Simulation summary

first transition state in the aqueous cleavage of the Si-O bond of SiF3-OAs(OH)2 (a cluster model of arsenic-doped oxide) by OH⁻, 3 further explicit waters, etchant at 1 mol/L, associative path; at this point: Si-O forms and H transfer; B3LYP-D4/C-PCM; Si-O distance (bond to the leaving group) 1.583 Å; magnitude of the imaginary frequency 98 cm-1; Si-O distance (forming bond) 2.579 Å; angle between the forming bond and the bond to the leaving group 82 degrees
gaseous HfEt(NMe2), name: (dimethylamido)(ethyl)hafnium; PBE0-D3(BJ)//ωB97X-D3(BJ) (remark: not checked against measurements; the spin-orbit correction may lower a closed shell slightly too much; more diffuse functions might bind the anion more); adiabatic electron affinity 0.28 eV
the gas-phase dissociation GaCl2(OtBu) → GaCl(OtBu) + Cl; r²SCAN-D4//ωB97X-D3(BJ) (remark: not checked against measurements); bond dissociation energy at 0 K 4.12 eV
clean Si(001)-2×1, reaction SiHCl3(g) → SiCl3* + H* (dissociative adsorption) at the two atoms of one dimer (bare Ge and bare Ge), 2.36 nm² cell; RPBE//r²SCAN+rVV10 (remark: r2SCAN+rVV10 missed its lab check on barriers); activation barrier (from the adsorbed state) 0.63 eV; transition-state energy (relative to the separated reactants) 0.83 eV; reverse barrier 1.68 eV; overall barrier (largest rise from any state to a later one) 0.83 eV